First-principles data

According to MACE-MPA-0+D3(BJ) (machine-learned potential), the cesium sodium tantalum selenide Cs<sub>2</sub>NaTaSe<sub>4</sub> (I-42m) (remark: without LO-TO splitting) has an ω<sub>max</sub>(Γ) of 267 cm-1.
At the DFT (r2SCAN) level, the Ni-Au-Sn compound NiAu<sub>2</sub>Sn<sub>2</sub> (P-6m2) shows a DOS near E<sub>F</sub> (about ±0.2 eV) of 0.338 states/eV per atom.
According to DFT (LDA), VPtS<sub>3</sub>Te (P3m1) has a DOS near E<sub>F</sub> (about ±0.2 eV) of 0.467 states/eV per atom, a spin polarisation in the vicinity of the Fermi level of 59.67 % and a largest atomic spin magnetic moment of 1.007 Bohr magnetons.
According to DFT (r2SCAN), the barium zinc germanide Ba<sub>2</sub>ZnGe (Fm-3m) has a volume of 33.2 Å3/atom.
According to DFT (PBEsol), Al<sub>3</sub>NP<sub>2</sub> (P3m1) (-1% biaxial strain in the (0001) plane) has a volume of 16.6 Å3/atom.
According to DFT (LDA), ZrSn<sub>2</sub>S<sub>3</sub>Se<sub>3</sub> (P3m1) has a volume of 23.1 Å3/atom.
According to DFT (r2SCAN), HfZrAsP (P6<sub>3</sub>mc) has a lattice parameter a of 3.736 Å, a cell length c of 12.64 Å, a density of 8.169 g cm⁻³ and an avg. NN distance r<sub>NN</sub> of 2.620 Å.
At the DFT (PBEsol) level, the lanthanum copper gallium germanide LaCu<sub>2</sub>GaGe (I4mm) shows a product of resistivity and electron mean free path in the ab plane of 14.01 10⁻¹⁶ Ω m², a ρ<sub>0λ</sub> along c of 11.19 10⁻¹⁶ Ω m², a Voigt-Reuss-Hill Poisson ratio ν<sub>VRH</sub> of 0.298, a longitudinal wave speed c<sub>L</sub> in a polycrystal of 4.646 km/s, a S-wave velocity of the polycrystalline material of 2.491 km/s and a θ<sub>D</sub> from the mean sound velocity of 317.6 K.
According to DFT (LDA), MgPt6Zn (Fm-3m) has a volume of 14.5 Å3/atom.
According to DSH, Au3Al2RhS6 (C2/m) has a calculated VBM–CBM gap of 2.74 eV.
At the DFT (PBEsol) level, the rubidium sodium telluride RbNaTe (P4/nmm) shows a G<sub>VRH</sub> of 9.05 GPa, a Young's modulus (Voigt–Reuss–Hill average) of 23.12 GPa, an elastic tensor component C<sub>11</sub> of 32.08 GPa, an elastic tensor component C<sub>12</sub> of 6.32 GPa and an elastic tensor component C<sub>13</sub> of 13.23 GPa.
At the hybrid DFT (HSE06) level, the hafnium nickel silicide HfNi<sub>2</sub>Si<sub>2</sub> (I4/mmm) (remark: without LO-TO splitting) shows an ω<sub>max</sub>(Γ) of 501 cm-1.
At the DFT (r2SCAN) level, CrB-type yttrium monosilicide shows a DOS near E<sub>F</sub> (about ±0.2 eV) of 0.482 states/eV per atom and a mean magnitude of the group velocity on the Fermi surface of 4.712 10⁵ m/s.
According to MS1, α-vanadium pentoxide (Pmmn) has a calculated VBM–CBM gap of 2.15 eV. Experimentally, it has a band gap of 2.34 eV.
At the AM05 level, the palladium platinum silicide PdPtSi<sub>2</sub> (Pmc2<sub>1</sub>) shows a volume of 14.6 Å3/atom.
At the DFT (r2SCAN) level, Ga<sub>3</sub>AlN<sub>3</sub>As (P3m1) (+3.6% shear strain between [1-100] and [11-20]) shows a minimum optical phonon frequency ω<sub>min</sub> at the Γ point (imaginary modes negative) of 62.63 cm-1.